Calculated properties

We ran PBEsol on niobium manganese boride (NbMnB<sub>2</sub>) [Amm2] and found that its magnetization M is 0.41 μB/atom.